We ran r2SCAN meta-GGA on Vac_{O}[0] in actinium oxychloride (#129) (24-atom cell, from the pure elements) and found that its formation enthalpy is 7.06 eV.
We ran HSE06 hybrid DFT on Va_{O}[0] (site 4 of 8) in V3TiO8 (#6) (24-atom cell, from the pure elements) (remark: doubtful: it includes the strain energy of another functional's geometry) and found that its formation enthalpy is 4.55 eV.
When Vac_{Rh}[0] (11-fold site) in Rh6CaGe3Sb (#187) (33-atom cell, from the pure elements) is calculated with optB88-vdW (remark: doubtful: it includes the strain energy of another functional's geometry), the formation enthalpy is 0.94 eV.
We ran PBEsol+D3 on Zn_{Mg}[0] (site 2 of 2) in ZnCd2Mg3Te6 (#115) (48-atom cell, from the pure elements) (remark: doubtful: it includes the strain energy of another functional's geometry) and found that its formation enthalpy is 1.34 eV.
We ran BEEF-vdW on O_{i}[0] in ordered In0.375Ga0.25Al0.375P (#6) (32-atom cell, from the pure elements) (remark: doubtful: it includes the strain energy of another functional's geometry) and found that its formation enthalpy is -1.92 eV.
When Li_{i}[0] in ordered ZnS0.5Se0.5 (#25) (24-atom cell, from the pure elements) is calculated with HSE06 hybrid DFT (remark: doubtful: it includes the strain energy of another functional's geometry), the formation enthalpy is 1.49 eV.
We ran DFT (PBEsol) on Vac_{Au}[0] (4-fold site) in AlGaAu2Y (#129) (30-atom cell, from the pure elements) and found that its formation enthalpy is 1.16 eV.
We ran DFT (PBEsol) on Co_{Ni}[0] (site 2 of 2) in Ni3Co8Fe (#162) (36-atom cell, from the pure elements) and found that its formation enthalpy is -0.03 eV.